Task: estimate the PBEsol ΔSCF on r2SCAN+rVV10 geometries result for a surface N atom (bonded to 2 Si, and to C of the adsorbate; 0.2 Å below the adsorbate-free surface's top heavy atom) beside reacted HCOOH (split into OH (on Si) and CHO (on N and Si)) on bare β-Si3N4 (0001) surface (θ = 0.67 nm⁻²) (remark: its lab check passed, but had no case like this; the surface is metastable, as it has a lower form; other products may be lower; less sure, as electrons probably drifted into a level that the hole pulls down).
Answer: BE(N 1s) relative to E_vac of the surface prior to adsorption (single-line experimental calibration) 405.13 eV and N 1s binding energy shift relative to the substrate peak 2.32 eV

Task: estimate the PBEsol ΔSCF on r2SCAN+rVV10 geometries result for an N atom (in C8H19N2OW; bonded to C and W) of the adsorbed product of the step O-W(NtBu)2(NMe2)* + H2O → O-W(NtBu)2(OH)* + HNMe2 (earlier: W(NtBu)2(NMe2)2 binds at O-H and loses NMe2 as HNMe2) on hydroxylated m-HfO2(-111) slab with 2.3 singly coordinated and 2.3 bridge-bonded OH groups per nm² of surface (θ = 0.76 nm⁻²) (remark: its lab check passed, but had no case like this; the product may have lower forms).
Answer: BE(N 1s) relative to E_vac of the surface prior to adsorption (single-line experimental calibration) 402.75 eV